* Na3Os4O12 (100) in Im-3, No. 204: r²SCAN+rVV10 electron work function 4.05 eV
* Zn4Se3S in I-42m, No. 121: the study of doping limits (r²SCAN+rVV10, against HSE06's band edges) p-type pinning energy relative to the VBM -0.46 eV, upper limit of the Fermi level under n-type doping, measured down from the CBM 0.01 eV, doping limit (lesser of n-type and p-type) -0.46 eV
* Sn7GeO16 in Immm, No. 71: HSE06 theoretical band gap with SOC 2.82 eV
* CuHg2GaS4 in I-42m, No. 121: r²SCAN+rVV10 shear modulus 20 GPa, modulus of elasticity 56 GPa
* AcIr2Zn4 (100) in P42/mnm, No. 136: r2SCAN (remark: on (100), next to Ir) dissociative chemisorption energy of H2 with fragments on neighbouring sites at the r²SCAN level -0.81 eV
* Zr2GeTe in P63/mmc: r2SCAN calculated density 6.71 g/cm3, formation energy with respect to competing phases 214 meV per atom, cohesive energy of the solid 5.16 eV atom⁻¹, D(E_F) 0.55 per eV per atom
* BeAlB in F-43m: r2SCAN calculated density 2.56 g/cm3, formation energy with respect to competing phases -31 meV per atom, D(E_F) 0.01 per eV per atom
* In5SnSb3Te in P1: r²SCANh theoretical minimum direct band gap 0.42 eV, calculated density 5.57 g/cm3, formation energy with respect to competing phases 4 meV per atom